Formula	Space group	Method	Remark	Total magnetic moment per atom [μB per atom]
BiMo2O7	P21	r2SCAN+rVV10	-	0.00
BeB2O4	Pna21	PBE0	-	0.00
NbP2	C2/m	DFT (r2SCAN)	-	0.00
Sb14B19N19Te14S7	P3	r2SCAN+rVV10	-	0.00
Ba2Cu2Se3	P1	DFT (r2SCAN)	-	0.00
ErFe4Si2	Pnnm	DFT (r2SCAN)	4f moments left out; the magnetic order is undecided	1.29
FeCuC	P3m1	DFT (r2SCAN)	the magnetic order is undecided	0.90
maricite-type AgMnVO4	-	r2SCAN+U	-	0.00
KFeO2	Fdd2	DFT (r2SCAN)	-	0.00
Mo8O21	C2	hybrid DFT (HSE06)	-	0.00
TaFe2Rh	P4/mmm	DFT (r2SCAN)	the magnetic order is undecided	1.27
Lu2VO5	P212121	r2SCAN+U	the magnetic order is undecided	0.12
Mn3TaN4	P-43m	DFT (r2SCAN)	-	0.50
Sc6Ge	Amm2	DFT (r2SCAN)	the magnetic order is undecided	0.00
Cu4WSe5	P-1	r2SCAN+rVV10	-	0.00
Mn13O16(PO4)2	I212121	r2SCAN+U	-	1.36
Mn7Co9B4	Cmmm	DFT (r2SCAN)	-	1.18
TiMnH	R3	DFT (r2SCAN)	-	0.65
NiSb3O6	P42	r2SCAN+U+rVV10	-	0.00
BaGe2O4	Cmmm	DFT (r2SCAN)	-	0.00
RhTi4N3	P63/mmc	DFT (r2SCAN)	-	0.00
Fe2Au5As3	Pm	r2SCAN+rVV10	-	0.00
PtSiSb2	P21/c	DFT (r2SCAN)	-	0.00
Mn3FeB16	P2/m	DFT (r2SCAN)	the magnetic order is undecided	0.03
TiSnWO7	R-3m	r2SCAN+rVV10	-	0.00
TiVAs2	P21/m	DFT (PBEsol)	-	0.00
CoNiPd4Si3	Amm2	DFT (PBEsol)	the magnetic order is undecided	0.06
zinc-blende MnTe	-	r2SCAN+rVV10	-	0.00
Cr3Ti5O16	Cm	r2SCAN+U	-	0.25
ZrSi2N4	Pbca	DFT (r2SCAN)	-	0.00
NaReSiO6	P21/c	DFT (r2SCAN)	-	0.00
Ba(BF4)F	P21	DFT (r2SCAN)	-	0.00